{"compound": "NaMn2BiO4", "space_group": "#129", "method": "r2SCAN", "largest spin moment on one atom [μB]": 4.390}
{"compound": "W2MoReTe8", "space_group": "Pmm2", "method": "rev-vdW-DF2", "density of states within about 0.4 eV of the Fermi level [states/eV per atom]": 0.233}
{"compound": "Pt6TiSi2", "space_group": "#189", "method": "PBEsol", "density [g/cm³]": 15.90, "mean distance to the nearest neighbour [Å]": 2.457, "lattice constant a [Å]": 6.838, "lattice constant c [Å]": 3.288, "mean distance from the Ti site to its 9 nearest neighbours [Å]": 2.584}
{"compound": "ordered Mn2Ga0.5Al0.5B2", "space_group": "#12", "system": "+0.5% biaxial strain in the (010) plane", "method": "PBE", "lattice constant a [Å]": 5.821, "lattice constant b [Å]": 5.670, "lattice constant c [Å]": 5.813, "density [g/cm³]": 6.431, "mean distance to the nearest neighbour [Å]": 2.016, "shortest distance from Ga to its first shell of neighbours [Å]": 2.347}
{"compound": "ordered HfSSe0.5Te0.5", "space_group": "#156", "method": "r2SCAN+rVV10", "volume [Å³ per atom]": 25.3}
{"compound": "ordered InAs0.5Sb0.5", "space_group": "#115", "system": "+1% biaxial strain in the (001) plane", "method": "PET-OMAD-S (machine-learned potential)", "volume [Å³ per atom]": 31.6}
{"compound": "ordered Sn0.5Si0.5C", "space_group": "#115", "method": "PBEsol", "calculated smallest direct gap [eV]": 2.008}
{"compound": "yttrium chromite (YCrO3)", "space_group": "#167", "method": "WC+U", "largest spin moment on one atom [μB]": 2.615, "observed": "YCrO3 (orthorhombic perovskite, Pnma): ordered moment = 3 μB (for Cr, neutron diffraction)"}